First-principles data

PBEsol+D3 predicts that MgZnO2 [P3m1] (-1% biaxial strain in the (0001) plane) has a calculated band gap of 1.8 eV. Measurements on Mg0.5Zn0.5O (alloy) find a band gap of 4.5 eV (film, metastable solid solution).

DFT (PBEsol) gives manganese(II) sulfide [R-3m] ((0001)-plane biaxial strain: +1.2%) a hole mass (harmonic mean over directions) of 0.224 m_e, a largest spin moment on one atom of 3.957 μB, an energy relative to the unstrained cell of 1.633 meV/atom and a mean in-plane stress, positive in tension of 1.647 GPa. Experiment gives unstrained MnS (α, Fm-3m) an ordered moment of 5 μB (for Mn, 4.2 K).